Calculated properties

1. diffusion of the pair of substitutional Cu and a vacancy on Si sites along the (011) twin boundary in MnP-type NiSi: RPBE (remark: not checked against measurements) E_seg relative to the same defect in bulk NiSi (negative = bound) -0.29 eV